DFT results

H-Si(110) surface, reaction GeCl4(g) + H* → GeCl3* + HCl(g) (exchange with a surface group; the two bonds swap partners) at a surface Si atom, computational cell spanning 1.25 nm^2 by HSE06-D3(BJ)//r²SCAN+rVV10 with a CCSD(T) cluster correction (remark: not checked against measurements) => activation energy from the adsorbed state 2.74 eV, transition-state energy relative to the separated reactants 2.34 eV, back-reaction barrier from the surface-bound products 2.64 eV, overall energy barrier including desorption (largest rise from any state to a subsequent one) 2.74 eV
a-SiO2 (4.1 OH/nm²), reaction O-H* + AlEt3 → O-AlEt2* + C2H6 (AlEt3 = triethylaluminium), 1.45 nm² periodic slab model by rev-vdW-DF2//r²SCAN+rVV10 (remark: r2SCAN+rVV10 missed its lab check on barriers; one patch of a glass that a learned potential made; the slab has a lower form) => activation barrier from the adsorbed state 0.15 eV, transition-state energy relative to the separated reactants -0.88 eV